Computed values

TaAg₃Te₄ (No. 215), Hᵢ
functional: r2SCAN, against HSE06's band edges
defect's donor level, below the conduction-band bottom: 1.38 eV
defect's acceptor level, above the valence-band top: 0.78 eV
defect's deepest level, from the nearer band edge: 0.78 eV
formation energy of interstitial H⁺ at the valence-band top: 1.46 eV